Calculated properties

Task: estimate the MACE-MPA-0 (machine-learned potential) result for LaAu2Cd2 (space group I4/mmm).
Answer: elastic modulus C11 68.93 GPa, elastic modulus C12 68.73 GPa, elastic modulus C13 49.69 GPa, elastic modulus C33 106.0 GPa and elastic modulus C44 22.64 GPa

Q: What does r²SCAN give for PbMgSn2S4 (space group Cmmm)?
A: The isotropic shear modulus μ (Hill approximation) is 31.71 GPa, the Hill-averaged Young's modulus is 81.35 GPa, the ν (Hill average) is 0.283, the polycrystalline longitudinal elastic wave velocity vl is 4.433 km s⁻¹, the aggregate shear-wave velocity VS is 2.440 km s⁻¹ and the Debye temperature ΘD from the average sound velocity is 283.6 K.